amorphous HfO2 with a surface OH density of 6.7 nm⁻², band of the bend of OH bonded to two Hf (the 4th highest in wavenumber of 7 such; one mode per cell) at the reacting site after the step O-HfCl3* + H2O → O-HfCl2(OH)* + HCl (earlier: HfCl4 binds at O-H and loses Cl as HCl), in-plane cell area of 1.2 nm² by r2SCAN+rVV10 (remark: not checked against measurements; one small patch, and a learned potential made the glass; the product may have lower forms) -> IR intensity per cell with the field normal to the surface 65 km/mol
a-InGaZnO (In:Ga:Zn = 3:2:1), In atom (with a share of the trapped electrons; neighbours O at 2.06, 2.20, 2.25, 2.26 and 2.42 Å; nearest metal In at 2.93 Å; 3.33 Å from the defect) at an O vacancy holding one H (charge -1; as H on metal; the missing O was bonded to 2 In and 1 Ga; nearest metals Ga at 1.9 Å, In at 2.3 Å, In at 2.3 Å, In at 3.3 Å and In at 3.5 Å) by LAK ΔSCF on r2SCAN geometries (remark: not checked against measurements; a learned potential made the glass; it may ionize in a larger cell; metals trap two of the electrons, and in HSE06 such forms are almost never as stable as charge +1; without the cell's charged background, about 0.2 eV higher per unit of positive charge) -> ΔBE(In 3d) relative to the In mean in the defect-free film -0.35 eV
InP (F-43m) with Sn on 6.25% of the P sites (1.2×10²¹ cm⁻³), periodic array of neutral dopants, at the undoped r2SCAN+rVV10 lattice, no spin-orbit coupling by DFT (r2SCAN) (remark: not checked against measurements; its carriers are neither clearly free nor bound; the valence band edge is ill-defined) -> energy of the lowest VBM-derived level in the doped crystal relative to the undoped VBM -0.496 eV, lowest-sublevel spectral weight of the split valence band edge E_v 28 %, shift of the second-lowest VBM sublevel (doped − undoped) 0.422 eV, weight of the second-lowest split VBM level in the spectral function 69 %
lone In adatom at a square-microfaceted A step on Cu(111) by transition-state theory on r2SCAN+rVV10 (remark: this method missed its lab check on barriers) -> step-down hop rate per path at 25 °C 1.4e+07 s⁻¹, step-down hop rate per path at 100 °C 1.3e+08 s⁻¹, step-down hop rate per path at 250 °C 1.6e+09 s⁻¹, step-down hop rate per path at 400 °C 6.5e+09 s⁻¹
amorphous InGaO_x (In/Ga = 2/1), In atom (bonded to 6 O at 2.14 to 2.35 Å), pristine, quenched model 8 by HSE06 on r2SCAN geometries (remark: such values missed their lab check, which had only other elements; a learned potential made the glass; the sign means little, as η is near 1) -> ¹¹⁵In NQCC (C_Q) 185 MHz
the reaction Ir(CF3C(O)CC(CF3)O)(CO)2* → Ir(CO)2* + CF3C(O)CC(CF3)O* on Ir(100) by harmonic transition-state theory on rev-vdW-DF2 (remark: this method missed its lab check on barriers) -> log10 k_f(200 °C) in s⁻¹ 10.9, log10 k_f(300 °C) in s⁻¹ 11.3, log10 k_f(400 °C) in s⁻¹ 11.6, log10 k_b (s⁻¹ per site, unit coverages) at 300 °C 6.1
HfSiO4 (I41/amd), La on Hf's site next to Ti on Hf's site, in its lowest form at each charge by DFT (r2SCAN) (remark: the supercell may bias an open shell's anisotropy; not checked against measurements) -> lowest principal value of the force dipole tensor at defect charge q = 0 (positive when it dilates the crystal) 14.2 eV, intermediate eigenvalue of the elastic dipole tensor in charge state 0 (positive for lattice expansion) 18.3 eV, highest principal component of the elastic dipole tensor, P_max (charge state 0, positive for expansion of the host) 22.0 eV
transition state for the protolysis reaction Ti(CH3)Cl3 + (CH3)3CNH2 → Ti((CH3)3CNH)(CH3)Cl2 + HCl in the gas phase, singlet pathway by ωB97X-D3(BJ) -> imaginary frequency magnitude 607 cm⁻¹, Hirshfeld fragment charge (first reactant) -0.16 e